First-principles data

## CF2CHO⁻ formation by electron attachment to gas-phase CF3CHO with loss of a neutral fluorine atom, parent molecule: trifluoroacetaldehyde
B2GP-PLYP-D3(BJ)//ωB97X-D3(BJ) results
remark: not checked against measurements
thermochemical threshold energy at 0 K: 3.07 eV

## first transition state in the aqueous cleavage of the Si-O bond of Si(OH)F2-OSiH3 (a cluster model of SiO2) by F⁻ with NH4⁺, 3 further explicit waters, etchant at 1 mol/L, its parts already together, associative path; at this point: Si-F forms
ωB97M-V/SMD//B3LYP-D4 results
Si-O Wiberg bond order (bond to the leaving group): 0.74
intrinsic atomic orbital charge on the central Si: 2.01 e
intrinsic atomic orbital charge on the leaving O: -1.02 e
Si-F Wiberg bond order (forming bond): 0.19

## chlorinated monoclinic HfO2(-111), with 2.3 terminal Cl and 6.9 bridging Cl per nm², recoil ejection of Cl from the surface, one trajectory with 6.276 eV imparted along the outward normal to Cl lying 0.69 Å below the uppermost atom and held to the surface by 2 Cl-Hf bonds, 1.31 nm² surface cell at 0 K
r2SCAN molecular dynamics results
gain in potential energy (at 98.29 fs): 4.91 eV

## CH3N(ads) on Ru(0001)
rev-vdW-DF2 results
shortest bond from adsorbate N to surface Ru: 2.01 Å
C-H bond length within the adsorbate: 1.10 Å
C-N bond length within the adsorbate: 1.46 Å

## bare Si(001)-2×1 in a supercell containing four dimers, reaction PH3(g) → PH2* + H* (dissociative adsorption) at the two atoms of one dimer (bare Si and bare Si), 1.18 nm² supercell
transition-state theory on HSE06-D3(BJ)//r2SCAN+rVV10 results
remark: r2SCAN+rVV10 missed its lab check on barriers
log10 of the rate constant of crossing the barrier in s⁻¹ (from the adsorbed state, 400 °C): 7.2
log10 of the rate constant of crossing the barrier in s⁻¹ (from the adsorbed state, 600 °C): 8.5
log10 of the rate constant of crossing the barrier in s⁻¹ (from the adsorbed state, 800 °C): 9.2
log10 of the rate constant of crossing the barrier in s⁻¹ (from the adsorbed state, 1000 °C): 9.8

## a-InGaZnO (In:Ga:Zn = 10:1:1), O atom (bonded to 4 In; 2.87 Å from the defect) at interstitial H (charge -1; as H on metal; nearest metals In at 1.8 Å, In at 2.1 Å, In at 2.9 Å, In at 2.9 Å and In at 3.2 Å)
HSE06 on r2SCAN geometries results
remark: such values missed their lab check; a learned potential made the glass; usually not the lowest form at this charge
quadrupole coupling C_Q of ¹⁷O: -1.81 MHz

## Cl-covered Ge(111), reaction GeH2(g) + Cl* → GeH2Cl* (insertion in a surface bond) at a surface Ge atom, 1.25 nm² cell
RPBE//r2SCAN+rVV10 results
remark: not checked against measurements; other bonds change too; the saddle may be that of another motion
activation barrier (from the adsorbed state): 0.49 eV
transition-state energy (relative to the separated reactants): 0.30 eV
reverse barrier: 1.87 eV

## SiON wet-etch step in which H3PO4 cleaves the Si-N bond of the model cluster Si(OSiH3)2(OH)-NHSiH3 in water, 3 extra explicit H2O, [etchant] = 1 M, associative pathway
PBE0-D3(BJ)/SMD//B3LYP-D4 results
remark: this method missed its lab check; the change with temperature is unreliable; ωB97M-V's Si-N barriers are far below those from measured etch rates
log10 of the Eyring rate per bond in s⁻¹ (80 °C, 1 mol/L of etchant): 5.1
log10 of the Eyring rate per bond in s⁻¹ (160 °C, 1 mol/L of etchant): 4.6